{"formula": "surface-bound O atom on the Si-terminated IrSi(011) slab", "case": "axes b < a < c, the most weakly bound atom of an adsorbed layer of 5.1 O atoms/nm² (4 per cell), with the others left on the surface, most stable site", "xc": "rev-vdW-DF2", "remark": "the layer reconstructs the surface, and other reconstructions may be lower; metastable, as a structure with a displaced host atom lies lower", "largest displacement of a host atom (in the cell, from all its O atoms together) [Å]": 1.80, "strain energy of the host lattice (in the cell, from all its O atoms together) [eV]": 3.02}
{"formula": "Ru(0001) with subsurface interstitial H", "case": "H adlayer at 15.7 at./nm² (9 at./cell), most weakly held atom buried at its energetically preferred site no more than 2.15 Å down, rest of the layer still on the surface", "xc": "rev-vdW-DF2", "largest displacement of a host atom (in the cell, from all its H atoms together) [Å]": 0.09, "strain energy of the host lattice (in the cell, from all its H atoms together) [eV]": 0.27}
{"formula": "Mo(110) with subsurface interstitial F", "case": "5.3 F/nm² adlayer (3 per cell), weakest-bound atom placed in its most stable position 2.15 to 4.3 Å beneath the surface, all others adsorbed", "xc": "rev-vdW-DF2", "largest displacement of a host atom (in the cell, from all its F atoms together) [Å]": 0.49, "strain energy of the host lattice (in the cell, from all its F atoms together) [eV]": 2.45}
{"formula": "C absorbed interstitially just under the Si-terminated TaSi2(10-12) surface", "case": "C areal density 1.0 nm⁻², energetically preferred site between 2.15 and 4.3 Å deep", "xc": "rev-vdW-DF2", "largest displacement of a host atom [Å]": 0.36, "strain energy of the host lattice [eV]": 1.73}
{"formula": "subsurface interstitial N under the Al-terminated θ-CuAl2(001) surface", "case": "1.4 N atoms/nm², most stable site 2.15 to 5 Å deep", "xc": "rev-vdW-DF2", "largest displacement of a host atom [Å]": 0.17, "strain energy of the host lattice [eV]": 0.28}
{"formula": "activated complex for oxygen diffusion into the (111) face of copper", "case": "O areal density 2.0 nm⁻², path endpoints: lowest-energy sites on the surface and up to 2.15 Å below it", "xc": "rev-vdW-DF2", "largest displacement of a host atom [Å]": 0.38, "strain energy of the host lattice [eV]": 1.14}
{"formula": "the transition state for diffusion of H into the Al/Ni-terminated NiAl(110) surface", "case": "1.4 H atoms/nm², between its most stable site on the surface and that up to 2.15 Å deep", "xc": "rev-vdW-DF2", "largest displacement of a host atom [Å]": 0.44, "strain energy of the host lattice [eV]": 0.37}
{"formula": "N at a subsurface interstitial site of the Al/Ir-terminated IrAl(110) surface", "case": "N areal density 2.0 nm⁻², energetically preferred site between 2.15 and 4.3 Å deep", "xc": "rev-vdW-DF2", "remark": "a whole plane shifted sideways, so it may depend on the slab's size", "largest displacement of a host atom [Å]": 0.62, "strain energy of the host lattice [eV]": 1.91}
{"formula": "P adsorbed on W(110)", "case": "phosphorus in the energetically favored site, area density 1.8 nm⁻²", "xc": "rev-vdW-DF2", "largest displacement of a host atom [Å]": 0.09, "strain energy of the host lattice [eV]": 0.15}
{"formula": "H absorbed interstitially just under the Al-terminated Al3Ti(110) surface", "case": "H in its lowest-energy position at depths up to 2.15 Å, 1.4 atoms nm⁻²", "xc": "rev-vdW-DF2", "largest displacement of a host atom [Å]": 0.29, "strain energy of the host lattice [eV]": 0.17}
{"formula": "H* on Co/Si-terminated CoSi(100)", "case": "least tightly bound of 8 adsorbed H per cell (10.3 per nm²), on its energetically most favorable site, with the others kept on the surface", "xc": "rev-vdW-DF2", "remark": "metastable, as a structure with two adatoms bonded lies lower", "largest displacement of a host atom (in the cell, from all its H atoms together) [Å]": 0.13, "strain energy of the host lattice (in the cell, from all its H atoms together) [eV]": 0.31}
{"formula": "O* on Al/Co-terminated CoAl(110)", "case": "oxygen in the energetically favored site, area density 1.5 nm⁻²", "xc": "rev-vdW-DF2", "largest displacement of a host atom [Å]": 0.10, "strain energy of the host lattice [eV]": 0.10}